| formula | case | functional | remark | result |
|---|---|---|---|---|
| pristine W(110) | reaction AlMe2(OiPr) → AlC4H10O* + CH3* (AlMe2(OiPr) = isopropoxodimethylaluminium) at a full inhibitor layer of aniline (bound by aniline → C6H6N* + ½ H2; 2.0 per nm²), less one molecule per cell,, simulation cell cross-section 1.48 nm² | optB88-vdW//r2SCAN+rVV10 | not checked against measurements; from a constrained structure, not a true saddle | energy of the transition state with respect to the separated reactants -2.49 eV; shift of the transition-state energy by the inhibitor, inhibited less uninhibited surface, each at its best site 0.05 eV |
| amorphous Si3N4 with 4.3 NH2 and 4.3 NH per nm² | reaction N-H* + Mo(MeCp)(CO)2(NO) → N-Mo(CO)2(NO)* + MeCpH (Mo(MeCp)(CO)2(NO) = dicarbonyl(methylcyclopentadienyl)(nitrosyl)molybdenum) at a full inhibitor layer of acetic acid (bound by AcOH + NH2* → C2H3O2* + NH3; 4.3 per nm²), 1.16 nm² cell | rev-vdW-DF2//r2SCAN+rVV10 | not checked against measurements; its edge-sharing tetrahedra may be unusually reactive; one patch of a glass that a learned potential made; the slab has a lower form | energy of the transition state with respect to the separated reactants 2.05 eV; reaction barrier from the adsorbed state 2.80 eV; shift of the transition-state energy by the inhibitor, inhibited less uninhibited surface, each at its best site 1.33 eV; ΔE_rxn (separated reactants → adsorbed products) 0.62 eV; reaction energy from the separated reactants to the separated products 1.38 eV |
| amorphous HfO2 surface bearing 6.7 OH groups per nm² | reaction O-H* + HfCp(NMe2)3 → O-Hf(C5H5)(NMe2)2* + HNMe2 (HfCp(NMe2)3 = (cyclopentadienyl)tris(dimethylamido)hafnium) at a full inhibitor layer of acetylacetone (enol) (bound by Hacac + OH* → C5H7O2* + H2O; 3.3 per nm²), less one molecule per cell,, simulation cell cross-section 1.19 nm² | r2SCAN+rVV10 | not checked against measurements; a surface atom is drawn up, over an unknown barrier; an unconfirmed saddle; one patch of a glass that a learned potential made | energy of the transition state with respect to the separated reactants 0.85 eV; reaction barrier from the adsorbed state 1.59 eV; shift of the transition-state energy by the inhibitor, inhibited less uninhibited surface, each at its best site 2.58 eV |
| pristine Ru(0001) | reaction [C2H3O2]* + Hf(NEtMe)4 → NEtMe* + [C2H3O2]Hf(NEtMe)3* (Hf(NEtMe)4 = tetrakis(ethylmethylamido)hafnium) at a full inhibitor layer of acetic acid (bound by AcOH → C2H3O2* + ½ H2; 7.6 per nm²), simulation cell cross-section 1.57 nm² | rev-vdW-DF2//r2SCAN+rVV10 | not checked against measurements; a surface atom is drawn up, over an unknown barrier; from a constrained structure, not a true saddle | energy of the transition state with respect to the separated reactants 6.27 eV; reaction barrier from the adsorbed state 6.86 eV |
| amorphous Al2O3 surface bearing 7.2 OH groups per nm² | reaction O-H* + Mo(PhEt)2 → O-Mo(PhEt)(PhEt·H)* (Mo(PhEt)2 = bis(ethylbenzene)molybdenum) at a full inhibitor layer of (dimethylamino)trimethylsilane (bound by SiMe3(NMe2) + H* → SiC3H9* + C2H7N; 2.7 per nm²), simulation cell cross-section 1.11 nm² | r2SCAN+rVV10 | not checked against measurements; a spectator ligand has slipped on or left its metal; one patch of a glass that a learned potential made; the slab has a lower form | energy of the transition state with respect to the separated reactants 3.49 eV; shift of the transition-state energy by the inhibitor, inhibited less uninhibited surface, each at its best site 3.22 eV; ΔE_rxn (separated reactants → adsorbed products) 2.36 eV |
| amorphous SiO2 surface bearing 4.1 OH groups per nm² | reaction O-H* + Hf(NMe2)4 → O-Hf(NMe2)3* + HNMe2 (Hf(NMe2)4 = tetrakis(dimethylamido)hafnium) at a full inhibitor layer of CF3COOH (bound by CF3COOH + OH* → C2O2F3* + H2O; 3.4 per nm²), simulation cell cross-section 1.45 nm² | HSE06-D3(BJ)//r2SCAN+rVV10 | not checked against measurements; from a constrained structure, not a true saddle; one patch of a glass that a learned potential made; the slab has a lower form | energy of the transition state with respect to the separated reactants 0.57 eV; reaction barrier from the adsorbed state 0.93 eV |
| amorphous InGaZnO4 surface bearing 6.9 OH groups per nm² | reaction O-H* + HfCl4 → O-HfCl3* + HCl at a full inhibitor layer of butanethiol (bound by BuSH + OH* → C4H9S* + H2O; 5.2 per nm²), less one molecule per cell,, simulation cell cross-section 1.16 nm² | HSE06-D3(BJ)//r2SCAN+rVV10 | not checked against measurements; from a constrained structure, not a true saddle; one patch of a glass that a learned potential made; the slab has a lower form; the true top may be higher | energy of the transition state with respect to the separated reactants -0.39 eV; reaction barrier from the adsorbed state 0.66 eV; shift of the transition-state energy by the inhibitor, inhibited less uninhibited surface, each at its best site 1.50 eV |
| Si(100)(2×1)-Cl, one Cl atop each dimer atom | etch step (*Ge)(*Si)SiCl2 + Cl(g) → (*Si)SiCl3 + *Ge• (Cl• breaking the Si-Ge back bond, from the Si side; once the site has reacted with 1 Cl2; Ge in place of one of the site's Si neighbours), 1.18 nm^2 surface supercell | r2SCAN+rVV10 | this method missed its lab check on barriers; includes the strain of a crowded layer; semilocal DFT tends to lower or remove radicals' barriers; without the halogen atom's spin-orbit coupling | E_TS − E_separated reactants -0.36 eV |
| hydroxylated monoclinic ZrO2(-111), with 4.5 bridging OH per nm² | reaction butanal → butanal* (bound by its C and its O), 1.33 nm² cell | optB88-vdW//r2SCAN+rVV10 | r2SCAN+rVV10 missed its lab check on barriers | energy of the transition state with respect to the separated reactants -1.12 eV |
| amorphous Ta2O5 surface bearing 4.7 OH groups per nm² | reaction O-H* + HfCl4 → O-HfCl3* + HCl at a full inhibitor layer of (dimethylamino)trimethylsilane (bound by SiMe3(NMe2) + H* → SiC3H9* + C2H7N; 3.9 per nm²), less one molecule per cell,, simulation cell cross-section 1.27 nm² | rev-vdW-DF2//r2SCAN+rVV10 | not checked against measurements; one patch of a glass that a learned potential made; the slab has a lower form | energy of the transition state with respect to the separated reactants 0.33 eV; reaction barrier from the adsorbed state 0.93 eV; shift of the transition-state energy by the inhibitor, inhibited less uninhibited surface, each at its best site 1.47 eV; ΔE_rxn (separated reactants → adsorbed products) 0.27 eV; reaction energy from the separated reactants to the separated products -0.18 eV |
| bare Cu(111) | reaction [C4H9S]* + Ru(dmbd)(CO)3 → [C4H9S]Ru(dmbd)(CO)2* + CO (Ru(dmbd)(CO)3 = tricarbonyl(2,3-dimethylbutadiene)ruthenium) at a full inhibitor layer of butanethiol (bound by BuSH → C4H9S* + ½ H2; 6.1 per nm²), 1.48 nm² cell | optB88-vdW//r2SCAN+rVV10 | not checked against measurements; from a constrained structure, not a true saddle | energy of the transition state with respect to the separated reactants 6.87 eV; reaction barrier from the adsorbed state 7.46 eV |
| bare Mo(110) | reaction HfCp2Cl2 → C10H9Cl2Hf* + H* (by C-H scission; HfCp2Cl2 = dichlorobis(cyclopentadienyl)hafnium), 1.12 nm² cell | optB88-vdW//r2SCAN+rVV10 | r2SCAN+rVV10 missed its lab check on barriers; from a constrained structure, not a true saddle | energy of the transition state with respect to the separated reactants -2.05 eV |
| SiN:H (amorphous, H content 20 at.%, model Si44N62H26) | reaction Si-N + NH3 → Si-NH2 + H-N of one molecule with one Si-N bond, at a typical 1.71 Å bond making Si–N–Si angles of 111° and 131°, target Si bonded to 4 N, leaving N to 3 Si | PBE0-D3(BJ) on r2SCAN+rVV10 geometries | barely checked against measurements; the glass is a bond-switching model; probably about 0.2 eV too low, to judge by coupled cluster on molecules; the attacked bond doesn't fully break | saddle-point energy (isolated molecule + pristine glass taken as zero) 3.18 eV; activation barrier ΔE‡ referenced to the molecule's most stable precursor state at the bond 2.29 eV |